Calculated properties

According to MACE-MPA-0+D3(BJ) (machine-learned potential), tetragonal Ag₄CuAuNb₂Te₈ (space group I-4m2) (at p = 1.5 GPa) has a mean atomic volume of 28.1 Å^3/atom.

At the DFT-r2SCAN level, monoclinic AgFe₂GaTe₄ (space group C2) shows a DOS within ~0.4 eV of E_F of 0.436 states/eV per atom, a spin polarization ratio near the Fermi energy of -45.82 % and a largest atomic spin magnetic moment of 3.273 μB.

At the PET-OMat-S (machine-learned potential) level, cubic Ru₇Co (space group Fm-3m) ((001) plane strained biaxially by +1.6%) shows a mean atomic volume of 13.7 Å^3/atom.

According to rev-vdW-DF2, KCl2 (space group C2/m) has a Debye temperature from elastic constants of 193.5 K.